Simulation summary

carbon-doped cubic BN (space group F-43m), 3.12% B-site substitution, 2.7×10²¹ cm⁻³, periodic dopant array, charge state q = 0, cell fixed to the undoped r2SCAN lattice, local symmetry 3m, no SOC / TASK on r2SCAN geometries (remark: not checked against measurements) / theoretical mean energy of the majority-spin impurity band in the gap (above the valence band edge): 3.53 eV / theoretical bottom of the majority-spin impurity band in the gap (above the valence band edge): 3.20 eV / theoretical top of the majority-spin impurity band in the gap (above the valence band edge): 3.65 eV / filling of the majority-spin impurity band in the gap: 100 % / share on C of the majority-spin impurity band in the gap: 45 % / share on C's neighbors of the majority-spin impurity band in the gap: 32 %
tungsten-doped α-Ga2O3 (R-3c), 6.25% Ga-site substitution, 2.6×10²¹ cm⁻³, periodically doped with neutral impurities, r2SCAN cell parameters from before doping, excluding SOC / TASK on r2SCAN geometries (remark: not checked against measurements) / theoretical mean energy of the majority-spin impurity band in the gap (above the valence band edge): 3.79 eV / theoretical bottom of the majority-spin impurity band in the gap (above the valence band edge): 3.73 eV / theoretical top of the majority-spin impurity band in the gap (above the valence band edge): 3.89 eV / filling of the majority-spin impurity band in the gap: 100 % / share on W of the majority-spin impurity band in the gap: 78 % / share on W's neighbors of the majority-spin impurity band in the gap: 13 %
InGaZnO4 (space group R3m) doped with 1.4×10²¹ cm⁻³ V on 11.1% of the Zn sites, non-SOC calculation, crystal with distinct Ga and Zn layers, ordered array of charge-neutral dopants, undoped lattice constants from r2SCAN / TASK on r2SCAN geometries (remark: not checked against measurements) / theoretical mean energy of the majority-spin impurity band in the gap (above the valence band edge): 2.25 eV / theoretical bottom of the majority-spin impurity band in the gap (above the valence band edge): 2.24 eV / theoretical top of the majority-spin impurity band in the gap (above the valence band edge): 2.26 eV / filling of the majority-spin impurity band in the gap: 100 % / share on V of the majority-spin impurity band in the gap: 84 % / share on V's neighbors of the majority-spin impurity band in the gap: 10 %
β-Ga2O3 (space group C2/m) doped with 6.3×10²⁰ cm⁻³ Pb substituting for 1.67% of the Ga, neutral dopant in a periodic supercell, site coordinated by 6 O, undoped r2SCAN lattice parameters, Cs site symmetry, without SOC / LAK on r2SCAN geometries (remark: not checked against measurements; another form is close in energy, and other methods may prefer it) / theoretical mean energy of the majority-spin impurity band in the gap (above the valence band edge): 2.16 eV / theoretical bottom of the majority-spin impurity band in the gap (above the valence band edge): 2.06 eV / theoretical top of the majority-spin impurity band in the gap (above the valence band edge): 2.18 eV / filling of the majority-spin impurity band in the gap: 100 % / share on Pb of the majority-spin impurity band in the gap: 38 % / share on Pb's neighbors of the majority-spin impurity band in the gap: 50 %
2H-MoS2 (P63/mmc) with I on 1% of the S sites (3.7×10²⁰ cm⁻³), bulk layered crystal, periodic array of neutral dopants, at the undoped r2SCAN+rVV10 lattice, no spin-orbit coupling / TASK on r2SCAN+rVV10 geometries (remark: not checked against measurements; its carriers are neither clearly free nor bound) / theoretical mean energy of the majority-spin impurity band in the gap (above the valence band edge): 1.06 eV / theoretical bottom of the majority-spin impurity band in the gap (above the valence band edge): 0.99 eV / theoretical top of the majority-spin impurity band in the gap (above the valence band edge): 1.11 eV / filling of the majority-spin impurity band in the gap: 49 % / share on I of the majority-spin impurity band in the gap: 9 % / share on I's neighbors of the majority-spin impurity band in the gap: 51 %
carbon-doped cubic BN (space group F-43m), 1.56% B-site substitution, 1.3×10²¹ cm⁻³, periodic dopant array, charge state q = 0, cell fixed to the undoped r2SCAN lattice, local symmetry 3m, no SOC / HSE06 on r2SCAN geometries (remark: not checked against measurements) / theoretical mean energy of the majority-spin impurity band in the gap (above the valence band edge): 3.52 eV / theoretical bottom of the majority-spin impurity band in the gap (above the valence band edge): 3.33 eV / theoretical top of the majority-spin impurity band in the gap (above the valence band edge): 3.65 eV / filling of the majority-spin impurity band in the gap: 100 % / share on C of the majority-spin impurity band in the gap: 45 % / share on C's neighbors of the majority-spin impurity band in the gap: 32 %
β-Ga2O3 (C2/m) with Pb on 4.17% of the Ga sites (1.6×10²¹ cm⁻³), periodic array of neutral dopants, site beside 6 O, at the undoped r2SCAN lattice, site symmetry m, no spin-orbit coupling / LAK on r2SCAN geometries (remark: not checked against measurements; another form is close in energy, and other methods may prefer it) / theoretical mean energy of the majority-spin impurity band in the gap (above the valence band edge): 2.28 eV / theoretical bottom of the majority-spin impurity band in the gap (above the valence band edge): 1.95 eV / theoretical top of the majority-spin impurity band in the gap (above the valence band edge): 2.37 eV / filling of the majority-spin impurity band in the gap: 100 % / share on Pb of the majority-spin impurity band in the gap: 38 % / share on Pb's neighbors of the majority-spin impurity band in the gap: 50 %
Cd-doped 4H-SiC (P6₃mc, 1.3×10²¹ cm⁻³, 2.78% of Si sites substituted), neutral impurity under periodic boundary conditions, hexagonal-layer site surrounded by 4 C, site-symmetry group 3m, cell held at the undoped r2SCAN lattice, without spin-orbit coupling / DFT (r2SCAN) (remark: not checked against measurements; another form is close in energy, and other methods may prefer it; the valence band edge is ill-defined) / theoretical mean energy of the majority-spin impurity band in the gap (above the valence band edge): 0.17 eV / theoretical bottom of the majority-spin impurity band in the gap (above the valence band edge): -0.06 eV / theoretical top of the majority-spin impurity band in the gap (above the valence band edge): 0.33 eV / filling of the majority-spin impurity band in the gap: 99 % / share on Cd of the majority-spin impurity band in the gap: 15 % / share on Cd's neighbors of the majority-spin impurity band in the gap: 36 %